First-principles data

| compound | case | functional | result |
|---|---|---|---|
| (Be, Si)-codoped GaN in the rocksalt structure (8.33% and 8.33% of cation sites, respectively) | stress-free, one quasi-random Ga40Be4Si4N48 cell | r2SCAN+rVV10 | Bader charge of Ga (average) 1.76 e; Bader charge of Si (average) 3.12 e; Bader charge of Be (average) 1.73 e; Bader charge of N (average) -1.87 e |
| Zn-Hf co-doped wurtzite GaN with 8.33% Zn and 8.33% Hf on the cation sites | (0001) film at +2% biaxial strain, one quasi-random Ga40Zn4Hf4N48 cell | r2SCAN+rVV10 | Bader charge of Ga (average) 1.65 e; Bader charge of Zn (average) 1.11 e; Bader charge of Hf (average) 2.35 e; Bader charge of N (average) -1.67 e |
| wurtzite GaN with Zn on 25% of the cation sites and Ge on 25% of the cation sites | stress-free, one quasi-random Ga24Zn12Ge12N48 cell | r2SCAN+rVV10 | Bader charge of Ga (average) 1.67 e; Bader charge of Zn (average) 1.13 e; Bader charge of Ge (average) 2.06 e; Bader charge of N (average) -1.63 e |
| (Mg, Ge)-codoped GaN in the rocksalt structure (12.5% and 12.5% of cation sites, respectively) | stress-free, one quasi-random Ga36Mg6Ge6N48 cell | r2SCAN+rVV10 | Bader charge of Ga (average) 1.75 e; Bader charge of Ge (average) 2.12 e; Bader charge of Mg (average) 1.72 e; Bader charge of N (average) -1.79 e |